First-principles data

When a Bi-for-Cu substitution in chalcopyrite CuBSe2 (site fraction 1/10) is calculated with hybrid DFT (HSE06) (remark: doubtful: it includes the strain energy of another functional's geometry), the energy of substitution is 4.5 eV.

We ran SevenNet-l3i5 (machine-learned potential) on a Cr-for-Mo substitution (site 1 of 2) in tungsten titanium molybdenum sulfide (WTiMo2S8) in P3m1 (site fraction 1/6) (remark: doubtful: it includes the strain energy of another functional's geometry) and found that its energy of substitution is 1.2 eV.

When a Mg-for-Sn substitution in intermetallic MnCo2Sn in Fm-3m (site fraction 1/8) is calculated with MACE-MPA-0 (machine-learned potential), the energy of substitution is 0.7 eV.

When an In-for-Ag substitution in chalcopyrite AgGaTe2 (site fraction 1/8) is calculated with MACE-MPA-0 (machine-learned potential), the energy of substitution is 0.6 eV.

We ran DFT (LDA) on Si substituting for As in In2AsSb in P4/nmm (1 in 8) (remark: doubtful: it includes the strain energy of another functional's geometry) and found that its energy of substitution is 0.8 eV.

When Nb substituting for Hf in CaHfIr in P4/nmm (1 in 8) is calculated with DFT (LDA) (remark: doubtful: it includes the strain energy of another functional's geometry), the energy of substitution is 0.9 eV.

We ran MACE-MPA-0 (machine-learned potential) on a Rh-for-Ta substitution in M-type GdTaO4 in C2/c (site fraction 1/4) and found that its energy of substitution is 9.4 eV.

We ran DFT (r2SCAN) on a Pb-for-Sc substitution in barium scandium oxide (BaSc2O4) in I4_1/amd (site fraction 1/8) and found that its energy of substitution is 7.2 eV.

When a Ni-for-Pt substitution in intermetallic MgScPtCu in F-43m (site fraction 1/8) is calculated with hybrid DFT (HSE06), the energy of substitution is 2.0 eV.

We ran MS2 on Ge substituting for P (site 4 of 6) in AlB2P3 in P3m1 (1 in 18) (remark: doubtful: it includes the strain energy of another functional's geometry) and found that its energy of substitution is 2.2 eV.

We ran r²SCAN+rVV10 on a Te-for-S substitution (4-fold site) in MgS2O7 in P-1 (site fraction 1/8) (remark: doubtful: the cell isn't fully relaxed) and found that its energy of substitution is 3.5 eV.

When a N-for-C substitution (site 1 of 3) in zirconium titanium carbide (ZrTi5C6) in P-3m1 (site fraction 1/24) is calculated with DFT-PBEsol, the energy of substitution is -2.4 eV.